Calculations on neutral antisite manganese on the silicon sublattice (Mn_Si) in tetragonal WMn2Si [#123] (supercell size: 32 atoms) with r2SCAN yield an average outward movement of the atoms coordinating the defect site of 0.007 Å and a maximum displacement of a host atom from its unrelaxed position of 0.026 Å.

With r2SCAN, we obtain for tetragonal K2AsOF5 [#107] a bulk modulus B_0 of 23 GPa.

Calculations on monoclinic CuBiO2(010) surface [#12] (9.0 Å thick layer) with r2SCAN+D3(BJ) yield an ionization energy of 4.12 eV.

Calculations on monoclinic Fe2CoPtNi8 [#10] with HISS yield a density of states within about 0.4 eV of the Fermi energy of 0.279 states/eV per atom, a spin polarization near the Fermi level of -37.58 % and a largest on-site spin moment of 3.408 μB.

With r2SCAN, we obtain for a neutral tin monovacancy (V_Sn) (next to 2 Ge and 2 Si) in orthorhombic ordered Si0.5Ge0.3Sn0.2 [#44] (supercell size: 30 atoms) an average outward movement of the atoms coordinating the defect site of -0.377 Å and a maximum displacement of a host atom from its unrelaxed position of 0.478 Å.

Calculations on neutral antisite rhodium on the palladium sublattice (Rh_Pd) (next to 6 Pd and 6 Rh) in trigonal Rh2Pd7 [#162] (supercell size: 27 atoms) with HSE06 yield a density of states within about 0.4 eV of the Fermi energy of 1.219 states/eV per atom.

Calculations on tetragonal K3NbO8 [#121] with LC-ωPBE yield a calculated widest DOS gap near the Fermi level E_F of 10.51 eV and a calculated HOMO-LUMO gap of 10.51 eV.

With r2SCAN, we obtain for monoclinic Zr4Ir4Fe3Co [#10] a density of states within about 0.4 eV of the Fermi energy of 0.768 states/eV per atom, a spin polarization near the Fermi level of -21.91 %, a largest on-site spin moment of 2.817 μB and a mixing energy relative to ZrIrCo and ZrIrFe in the Imma structure of -19.76 meV per atom.

With r2SCAN, we obtain for Bi substituting for Ge (next to 4 Si) in SnSiGe2 [P-4m2] (1 in 16) a substitution energy of 1.19 eV.

Calculations on rhombohedral Cs4BeAsP [#160] with HSE06 yield a calculated bandgap energy of 1.56 eV.

Calculations on Ni5Co6 [C2/m] with PBEsol yield a mass density of 9.400 g/cm³, a mean nearest-neighbour (NN) spacing of 2.427 Å, a unit-cell edge length a of 12.48 Å, a b lattice parameter of 3.459 Å, a c-axis lattice parameter of 5.498 Å and a ∠(a, c) of the conventional cell of 105.6 °.

With r2SCAN, we obtain for hexagonal CsMnBr3(10-10) surface [#194] (6.5 Å thick layer) (remark: not the ground state) a CBM depth below vacuum of 2.62 eV.

With r2SCAN, we obtain for a neutral sulfur monovacancy (V_S) in a sheet of InGa3Se3S (supercell size: 48 atoms) (remark: doubtful) a CBM depth below vacuum of 4.55 eV.

With HSE06, we obtain for hafnium substituting for gold (Hf_Au) in L12-ordered Au3Cu (dopant: Hf, 8.33%) a density of states within about 0.4 eV of the Fermi energy of 0.313 states/eV per atom.

With rev-vdW-DF2, we obtain for a neutral sulfur monovacancy (V_S) (site 4 of 8) in trigonal Hf4ZrS8Te2 [#156] (relative to the pure elements, supercell of 45 atoms) (remark: doubtful: it includes the strain energy of another functional's geometry) a formation energy E_f of 4.50 eV.

With HSEsol, we obtain for rhombohedral AuIn2Sn2Sb(11-20) surface [#166] (10.8 Å thick layer) a work function Φ of 4.28 eV.

Calculations on Gd2Au2Sn [P4/mbm] with PBEsol yield a unit-cell edge length a of 7.865 Å and a c-axis lattice parameter of 3.765 Å.

Calculations on tungsten substituting for rhenium (W_Re) (11-fold site) in triclinic Re3P4 [#2] (1 of 15 replaced) with r2SCAN yield a density of states within about 0.4 eV of the Fermi energy of 0.385 states/eV per atom.

Calculations on a 2D slab of orthorhombic SnReS4 [#51] (1-layer) with r2SCAN+rVV10 yield a mean nearest-neighbour (NN) spacing of 2.295 Å, a thickness d from the bottommost to the topmost atom of 9.262 Å, a unit-cell edge length a of 3.151 Å and a b lattice parameter of 9.544 Å.

Calculations on a neutral strontium monovacancy (V_Sr) in rhombohedral Sr2ScRuO6 [#148] (supercell size: 30 atoms) with r2SCAN (remark: not the ground state) yield a largest on-site spin moment of 1.605 μB.

Calculations on niobium substituting for zirconium (Nb_Zr) in rock-salt ZrC (1 of 16 replaced) with HSE06 (remark: doubtful: it includes the strain energy of another functional's geometry) yield a substitution energy of 0.35 eV.

With PBEsol, we obtain for Cr substituting for Cu in Cu2NiZnTe4 [I-42m] (1 in 8) a substitution energy of 0.75 eV.

Calculations on Mg substituting for Cu in CuBiSe2 [Pnma] (12.5% Mg) with HSE06 yield a calculated widest DOS gap near the Fermi level E_F of 0.896 eV and a calculated HOMO-LUMO gap of 0.000 eV.

With mBJ, we obtain for zinc substituting for aluminum (Zn_Al) (site 2 of 4) in trigonal ordered AlTe0.5Se0.5 [#156] (1 of 16 replaced) (remark: doubtful: the moment doesn't fit the electron count, so bands are partly filled on this k-mesh) a calculated widest DOS gap near the Fermi level E_F of 1.272 eV and a calculated HOMO-LUMO gap of 0.000 eV.